Simulation summary

Q: What does PBEsol on r2SCAN geometries give for Co diffusion by exchange with a vacancy in titanium disilicide (Fddd) (starting from Co_Si + V_Si, lowest-energy pair with Co moved to the Ti site, axes a < b < c) (remark: not checked against measurements; the host rearranges differently round the pair and the lone vacancy)?
A: The Eb(solute–vacancy), with Eb > 0 for attraction is 0.93 eV.

Q: What does PBEsol on HSE06 geometries give for the Li_i–Fe_Ga complex in hexagonal gallium nitride (charge +1, spin 5/2, about Cs symmetry, nucleus: Ga with 4 N at 1.94 to 1.95 Å, 3.19 Å from the atom with the most spin, mean of 2 alike, the lower in isotropic coupling's size of 2 such)?
A: The ⁶⁹Ga quadrupole coupling constant is -4.77 MHz and the spin-up minus spin-down electron count in the atom's Voronoi cell is 0.013 electrons.

Q: What does HISS give for an O vacancy near the interface of Hf0.5Zr0.5O2/SiO2 on the (001) surface of Si (2.7 Å into the amorphous SiO2 from interface 2, the first interface of SiO2 with Hf0.5Zr0.5O2, at a site bonded to 2 Si, Fermi level at the VBM of Si, against O2 molecules) (remark: one site in one model; not checked against measurements)?
A: The E_form(q = 0) is 5.75 eV.

Q: What does HSE06 on r2SCAN+rVV10 geometries give for Se-substituted polar orthorhombic Hf0.5Zr0.5O2 (Pca2_1) with Se on 3.12% of the anion sites (unstressed, one Hf16Zr16O62Se2 SQS, +P to −P along the lowest unconstrained path located, 32 f.u. switched) (remark: not checked against measurements; the path passes a structure below both polar states)?
A: The transition-state energy for polarization switching, relative to the initial polar state is 26.7 meV per formula unit.